Computed values

DFT (r2SCAN) run on Ga6Al2P4Sb3As [Cm] finished: electron effective mass m* = 0.17 m0
BEEF-vdW run on In8PAs6Sb [Cm], neutral Sb-on-As antisite (site 5 of 6), 32-atom cell, from the pure elements (remark: doubtful: it includes the strain energy of another functional's geometry) finished: formation energy E_f = 0.60 eV
optPBE-vdW run on Pb3SeSn2Te4(110) [#139], 12.6 Å slab (remark: doubtful: it includes the strain energy of another functional's geometry) finished: surface formation energy = 0.29 J/m2
SevenNet-l3i5+D3(BJ) (machine-learned potential) run on I2O8U [#14], substitutional sulfur impurity at the oxygen site (S(O)) (site 2 of 4), substituted fraction x = 1/32 finished: substitution energy = 2.73 eV
WC run on MoNbW2 [#216] (remark: doubtful: it includes the strain energy of another functional's geometry) finished: ΔHf = -0.09 eV atom⁻¹
HSEsol run on As6Ca3Hf2Y(010) [#12], 5.9 Å slab finished: calculated bandgap = 0.00 eV
optB88-vdW run on Se8Sn2TaTi [#12], neutral selenium vacancy (V(Se)) (site 1 of 4), 24-atom cell, μi = μi(pure element) (remark: doubtful: it includes the strain energy of another functional's geometry) finished: formation energy E_f = 0.91 eV
SevenNet-l3i5 (machine-learned potential) run on MgInAlO4 [Cm], Si substituting for Al (4-fold site), 1 in 4 finished: substitution energy = 1.89 eV
mBEEF run on PbPd4Sn [#31] finished: N(E) within ~0.4 eV of EF = 0.382 states/eV per atom
DFT-PBEsol run on Ta3WC3 [R3m], (11-20) surface, 7.7 Å film finished: E_vac − EF = 4.15 eV
DFT (r2SCAN) run on Al4As4GaN [#8], substitutional tellurium impurity at the arsenic site (Te(As)) (site 1 of 4), substituted fraction x = 1/20 finished: lattice parameter a = 12.76 Å, b lattice parameter = 3.845 Å, lattice parameter c = 9.422 Å, doped-site bond distance d_avg, averaged over the 4 nearest neighbours = 2.668 Å, relative change in mean atomic volume = 1.091 %
DFT (LDA) run on Al2InN4Ti [#6] (remark: doubtful: it includes the strain energy of another functional's geometry) finished: enthalpy of mixing ΔH_mix from the P3m1 end members TiAlN2 and InAlN2 = 48.22 meV/atom
HISS run on D019 InNi3, substitutional tin impurity at the nickel site (Sn(Ni)), substituted fraction x = 1/18 (remark: doubtful) finished: total spin magnetic moment of the cell = 8.696 Bohr magnetons
OFR2 run on MnPd5Bi [P4/mmm] finished: N(E) within ~0.4 eV of EF = 0.476 states/eV per atom, spin polarization near the Fermi level = 16.87 %, maximum atom-resolved spin moment = 4.001 Bohr magnetons
DFT (r2SCAN) run on CuGa3Ir4(100) [#139], 10.6 Å slab finished: N(E) within ~0.2 eV of EF = 0.501 states/eV per atom
MACE-MPA-0 (machine-learned potential) run on AlCuV [#129], substitutional tantalum impurity at the vanadium site (Ta(V)), substituted fraction x = 1/8 finished: substitution energy = 0.61 eV
MS-PBEl run on HfTiTaFe [Fmmm] finished: total magnetic moment per atom = 0.20 Bohr magnetons per atom
hybrid DFT (HSE06) run on ordered Hf1.5Zr0.5Al [#164] finished: bulk modulus K = 115 GPa
DFT-PBEsol run on Pd5Cu5B2 [F-43m] finished: ΔHf = -0.18 eV atom⁻¹
PET-OMat-S (machine-learned potential) run on AuFePt2(11-20) [#166], 6.9 Å slab finished: surface formation energy = 1.73 J/m2
BEEF-vdW run on YAu, (100) film, about 11 Å thick, with Co for the outermost Au finished: total magnetic moment per atom = 0.13 Bohr magnetons per atom
optB86b-vdW run on AuSn4, film, in (001) orientation,, roughly 10 angstroms thick finished: E_vac − EF = 4.49 eV
SOGGA run on AlCoGe(100) [#129], 5.8 Å slab finished: N(E) within ~0.2 eV of EF = 0.806 states/eV per atom, spin polarization near the Fermi level = -16.20 %, maximum atom-resolved spin moment = 0.226 Bohr magnetons
hybrid DFT (HSE06) run on AsAuTe(100) [#12], 11.5 Å slab finished: E_vac − EF = 4.52 eV